Simulation summary

Q: What does r2SCAN+rVV10 give for Pt3In2Te2 in R-3m?
A: The calculated VBM–CBM gap is 0.00 eV.

Task: estimate the TASK result for Sn3Mg3Se5Te in P3m1.
Answer: me* 0.76 mₑ

Q: What does r2SCAN give for Mn3FeAl4 in P4/mmm (remark: doubtful: it relaxed to a cell whose proportions differ from the given one's by over 8%)?
A: The elastic modulus C13 is 98.29 GPa, the elastic modulus C33 is 87.37 GPa, the elastic modulus C44 is 128.4 GPa, the largest local spin magnetic moment μ_spin is 2.862 μB, the ν_VRH is 0.251 and the longitudinal acoustic velocity (polycrystalline average) is 6.021 km/s.

Q: What does PET-MAD-S 1.6 (machine-learned potential) give for NaCaYF6 in P3 (remark: without LO-TO splitting)?
A: The highest optical phonon frequency at Γ is 434 cm-1.

Q: What does r2SCAN give for LaCo2Al in R-3m?
A: The heat of formation is -0.23 eV per atom.

Task: estimate the HSE06 result for GePtO4 in I41md.
Answer: calculated VBM–CBM gap 2.77 eV

Task: estimate the r2SCAN result for zinc-blende BeSe in F-43m (+3% biaxial strain in the (001) plane).
Answer: strain energy 13.00 meV per atom and average in-plane stress (tensile positive) 3.915 GPa

Q: What does HSE06+BSE give for SrHfV2O8 in P-3m1?
A: The binding energy E_bind of the lowest momentum-direct exciton is 1.349 eV, the energy of the first bright exciton is 3.431 eV and the n_BSE(589 nm) is 2.059.

Task: estimate the PET-OMAD-S (machine-learned potential) result for Hf3VPt4 in I4mm.
Answer: heat of formation -0.73 eV per atom

Task: estimate the r2SCAN+D3(BJ) result for ordered CuBr1.5Cl0.5 in Pm (remark: doubtful; without LO-TO splitting).
Answer: highest optical phonon frequency at Γ 284 cm-1

Task: estimate the HSE06 result for BAl6Sb6As in R3m (remark: doubtful: the gap is so narrow that the bands may be inverted).
Answer: mh* (harmonic average over directions) 0.169 mₑ

Task: estimate the PBEsol result for Ba3HfZrSnO9 in P3m1.
Answer: mean atomic volume 14.3 Å3/atom

Q: What does HSE06 give for BeCd3STe3 in R3m?
A: The heat of formation is -0.54 eV per atom.

Q: What does r2SCAN give for ordered PtSe0.5S0.5 in Fmmm?
A: The mass per unit volume is 10.33 g/cm^3, the mean nearest-neighbour distance is 2.365 Å, the length of lattice vector a is 7.160 Å, the unit cell dimension b is 7.163 Å, the unit cell dimension c is 12.56 Å and the average distance d_avg from S to the 4 nearest atoms is 2.355 Å.

Q: What does r2SCAN give for SrCuTeF in P4/nmm (+1.2% uniaxial strain parallel to [100])?
A: The mean electronic dielectric constant ε∞ is 6.044 and the polarization-averaged long-wavelength refractive index is 2.458.

Task: estimate the HSE06 result for cadmium metaborate (CdB2O4) in Cccm (-0.8% uniaxial strain parallel to [100]).
Answer: calculated direct gap Eg,dir 4.903 eV

Q: What does optPBE-vdW give for LiThNTe in R-3m?
A: The heat of formation is -1.54 eV per atom.

Task: estimate the r2SCAN result for Cs3AsO4 in P63 (on the lattice of Tl3AsO4).
Answer: lowest zone-centre optic mode frequency (negative when imaginary) 49.79 cm-1, mean electronic dielectric constant ε∞ 2.998, polarization-averaged long-wavelength refractive index 1.732 and optical birefringence (extraordinary minus ordinary) 0.004

Task: estimate the PBEsol result for Y2ZnPt3 in R-3m.
Answer: mass per unit volume 12.75 g/cm^3, mean nearest-neighbour distance 2.745 Å, length of lattice vector a 5.487 Å, unit cell dimension c 12.42 Å and average of the 6 shortest interatomic distances from the Pt site 2.698 Å

Task: estimate the r2SCAN result for NaIrSe2 in R3m.
Answer: Tr(κL)/3 at room temperature 6.006 W m-1 K-1, lattice contribution to the thermal conductivity normal to the c axis at room temperature 8.315 W m-1 K-1, κph ∥ c at room temperature 1.389 W m-1 K-1 and isotopically pure lattice thermal conductivity κ_pure at room temperature, averaged over x, y and z 6.062 W m-1 K-1

Task: estimate the PET-OMAD-S (machine-learned potential) result for ordered CoSn1.5Si0.5 in Pn-3m (remark: doubtful: the cell and its end members may not have kept one structure).
Answer: formation energy referenced to the Fm-3m phases of CoSi2 and CoSn2 126 meV per atom

Task: estimate the HSE06+D3 result for boron triiodide (BI3) in P63/m.
Answer: calculated direct gap Eg,dir 4.037 eV

Q: What does HSE06 give for Cu2Ga2SeTe3 in C2 (under biaxial strain of -3.6% in the (001) plane, other dimensions fixed) (remark: without LO-TO splitting)?
A: The highest optical phonon frequency at Γ is 254 cm-1.

Q: What does EAM (force field) give for MgTa2Ti in P4/mmm?
A: The mean atomic volume is 18.4 Å3/atom.